Within r2SCAN+rVV10, boron phosphate (BPO4) (P1) (under biaxial strain of -3% in the (001) plane) is found to have a calculated E_gap of 6.2 eV.

Within DFT (LDA), SrPbZr2O6 (P4/mmm) is found to have a calculated E_gap of 3.0 eV.

Within DFT-PBEsol, Ta5P6 (P63/mcm) (under biaxial strain of +1.5% in the (10-10) plane) is found to have a calculated E_gap of 0.0 eV.

Within DFT-PBE, lanthanum zirconate (La2Zr2O7) (Fd-3m) is found to have a calculated E_gap of 4.0 eV.

ordered W0.5Mo0.5O3 (Pm) (under biaxial strain of -3% in the (001) plane) was studied in PBE0@PBE, where its calculated E_gap equals 3.2 eV.

As measured, Ga0.8Al0.2As (alloy, F-43m) has a band gap of 1.7 eV (film, host layers of quantum well solar cell). ordered Ga0.8Al0.2As (Cm) was studied in DFT-PBE, where its calculated E_gap equals 0.5 eV.

As measured, TiO2 (rutile, P42/mnm) at ambient pressure has a band gap of 3.06 eV (298 K). Within TASK, rutile titanium dioxide (P42/mnm) (P = 12 GPa) is found to have a calculated E_gap of 2.6 eV.

Within DFT-PBEsol, NiPd2Zn (P4/mmm) (constrained to the NiCu2Zn lattice) is found to have a calculated E_gap of 0.0 eV.

K2Au2GeSe4 (Fddd) was studied in DFT-PBE, where its calculated E_gap equals 1.3 eV.

CSi9 (Cm) (under uniaxial strain of -3.6% in the [001] direction) was studied in PW91, where its calculated E_gap equals 0.0 eV.

Within DFT-HSE06, CrTi4NbN6 (P-3m1) (under uniaxial strain of +1% in the [0001] direction) is found to have a calculated E_gap of 0.0 eV.

In the lab, C (Fd-3m) shows a band gap of 5.5 eV (diamond, bulk). Within GW (G0W0 from LDA), C (Fd-3m) is found to have a calculated E_gap of 5.6 eV.

Mg3N (P6322) was studied in AM05, where its calculated E_gap equals 0.0 eV.

Experimentally, LiBiO3 (Pccn) has an optical gap of 1.8 eV (diffuse reflectance). lithium bismuthate (LiBiO3) (R-3) was studied in WC, where its calculated E_gap equals 1.3 eV.

ordered ScIn0.5Ga0.5O3 (P-3m1) (under uniaxial strain of +1.5% in the [0001] direction) was studied in GW (G0W0 from PBEsol), where its calculated E_gap equals 3.2 eV.

TaNbO5 (I4mm) was studied in DFT-PBEsol, where its calculated E_gap equals 1.3 eV.

ordered Ga0.5ScAl0.5BN3 (Cm) (under uniaxial strain of -1% in the [100] direction) was studied in DFT-PBE, where its calculated E_gap equals 2.2 eV.

MnCoPt6 (R-3m) was studied in DFT-PBE, where its calculated E_gap equals 0.0 eV.

Within TPSS, a freestanding sheet of SnBiInTe4 is found to have a calculated E_gap of 0.4 eV.

ScCu2InO4 (C2/m) (under biaxial strain of +1% in the (010) plane) was studied in PBE0, where its calculated E_gap equals 3.2 eV.

ordered Sc0.75In0.25N (C2/m) (under uniaxial strain of +0.75% in the [001] direction) was studied in DFT-PBE, where its calculated E_gap equals 0.8 eV.

ordered Mg0.75Zn0.25O (Pm-3m) was studied in PBE0, where its calculated E_gap equals 4.7 eV.

Pb2SnTiO6 (P4/mmm) (P = 6 GPa) was studied in DFT-r2SCAN, where its calculated E_gap equals 2.2 eV.

ordered Ge0.5Si0.5O2 (P21) (+1.5% equibiaxial strain in (001), other strain components zero) was studied in DFT-PBEsol, where its calculated E_gap equals 3.9 eV.